Computed values

[LDA] trigonal B₆N₃AsP₂ (P31m): heat of formation = -0.30 eV atom⁻¹
[PBE+D3(BJ)] monoclinic SnTaZrS₆ (Cm): heat of formation = -1.07 eV atom⁻¹
[MACE-MPA-0 (machine-learned potential)] monoclinic SiGeN₂O (P2₁): heat of formation = -1.19 eV atom⁻¹
[PBEsol] cubic Ru₂TaSc (Fm3̄m): heat of formation = -0.60 eV atom⁻¹
[LDA] monoclinic GaIn₄P₂Sb₃ (Cm): heat of formation = -0.11 eV atom⁻¹
[r²SCAN] HfZr7C3N5 (Cm): heat of formation = -1.70 eV atom⁻¹
[SevenNet-l3i5 (machine-learned potential)] Ba2Pd7Hg3O14 (C2/m): heat of formation = -0.82 eV atom⁻¹
[PBEsol] Ca3Ag2AuPSb2 (Pm): heat of formation = -0.77 eV atom⁻¹
[rev-vdW-DF2] Nb4S3Se4Te (Cm): heat of formation = -0.94 eV atom⁻¹
[PBEsol] InSn3 (Fm-3m) (remark: doubtful: the k-mesh, or the interpolation on it, may be too coarse): heat of formation = 0.01 eV atom⁻¹
[PBEsol] cubic HgCd₃Se₄ (P4̄3m) (remark: doubtful: it includes the strain energy of another functional's geometry): heat of formation = -0.45 eV atom⁻¹
[r2SCAN+rVV10] trigonal YbMg₂SbBi (P3m1) (remark: doubtful: it includes the strain energy of another functional's geometry): heat of formation = -0.81 eV atom⁻¹